Simulation summary

With r2SCAN+rVV10, we obtain for Ag(BF4)2 [C2/m] an electric field gradient V_zz at Ag of 24.4 ×10²¹ V/m², an asymmetry parameter η of the Ag EFG tensor of 0.20, an electric field gradient V_zz at B of 0.90 ×10²¹ V/m², an asymmetry parameter η of the B EFG tensor of 0.69, an abs(C_Q) for B of 0.888 MHz and a highest zero-field quadrupole resonance frequency of the B nuclei of 0.478 MHz.
Calculations on Mo12AlGe3 [Pmmm] with r²SCAN yield an electric field gradient V_zz at Al of -0.02 ×10²¹ V/m².
With r2SCAN+rVV10, we obtain for BaZrSe2S [P4/mmm] an electric field gradient V_zz at Ba of -0.48 ×10²¹ V/m², an asymmetry parameter η of the Ba EFG tensor of 0.00, an abs(C_Q) for Ba of 2.72 MHz, a highest zero-field quadrupole resonance frequency of the Ba nuclei of 1.36 MHz, an electric field gradient V_zz at Zr of -5.92 ×10²¹ V/m² and an asymmetry parameter η of the Zr EFG tensor of 0.00.
Calculations on Mg3W2Al18 [Fd-3m] with r²SCAN yield an electric field gradient V_zz at W of -6.16 ×10²¹ V/m² and an asymmetry parameter η of the W EFG tensor of 0.00.
With r²SCAN, we obtain for CoFe2Se4 [C2/m] an electric field gradient V_zz at Co of 2.52 ×10²¹ V/m², an asymmetry parameter η of the Co EFG tensor of 0.70, an abs(C_Q) for Co of 25.6 MHz, a highest zero-field quadrupole resonance frequency of the Co nuclei of 5.19 MHz, an electric field gradient V_zz at Fe of 4.17 ×10²¹ V/m² and an asymmetry parameter η of the Fe EFG tensor of 0.91.
Calculations on VNi9In2 [P4/mmm] with r²SCAN yield an electric field gradient V_zz at V of 0.70 ×10²¹ V/m², an asymmetry parameter η of the V EFG tensor of 0.00, an abs(C_Q) for V of 0.881 MHz, a highest zero-field quadrupole resonance frequency of the V nuclei of 0.189 MHz, an electric field gradient V_zz at In of 0.63 ×10²¹ V/m² and an asymmetry parameter η of the In EFG tensor of 0.00.
Calculations on LuIr2 [Fd-3m] with r²SCAN yield an electric field gradient V_zz at Lu of 0.00 ×10²¹ V/m².
With r²SCAN, we obtain for HfMn10Si2 [Cmcm] an electric field gradient V_zz at Hf of -4.51 ×10²¹ V/m², an asymmetry parameter η of the Hf EFG tensor of 0.67, an abs(C_Q) for Hf of 367 MHz, a highest zero-field quadrupole resonance frequency of the Hf nuclei of 75.0 MHz, an electric field gradient V_zz at Si of -3.43 ×10²¹ V/m² and an asymmetry parameter η of the Si EFG tensor of 0.83.
Calculations on nickel metasilicate (NiSiO3) [C2/c] with r2SCAN+U yield an electric field gradient V_zz at Si of -3.28 ×10²¹ V/m² and an asymmetry parameter η of the Si EFG tensor of 0.39.
Calculations on Tl2Al2O(PO4)2 [P-1] with r²SCAN yield an electric field gradient V_zz at Tl of 11.0 ×10²¹ V/m², an asymmetry parameter η of the Tl EFG tensor of 0.99, an electric field gradient V_zz at Al of -2.81 ×10²¹ V/m², an asymmetry parameter η of the Al EFG tensor of 0.16, an abs(C_Q) for Al of 9.97 MHz and a highest zero-field quadrupole resonance frequency of the Al nuclei of 2.97 MHz.
With r²SCAN, we obtain for SrFeRhSi2 [I-4m2] an electric field gradient V_zz at Rh of -1.92 ×10²¹ V/m², an asymmetry parameter η of the Rh EFG tensor of 0.50, an electric field gradient V_zz at Si of 3.60 ×10²¹ V/m² and an asymmetry parameter η of the Si EFG tensor of 0.46.
With r2SCAN+rVV10, we obtain for La6Sb2PSe3 [C2/m] an electric field gradient V_zz at Sb of 1.41 ×10²¹ V/m², an asymmetry parameter η of the Sb EFG tensor of 0.13, an abs(C_Q) for Sb of 18.6 MHz, a highest zero-field quadrupole resonance frequency of the Sb nuclei of 5.55 MHz, an electric field gradient V_zz at P of 0.55 ×10²¹ V/m² and an asymmetry parameter η of the P EFG tensor of 0.59.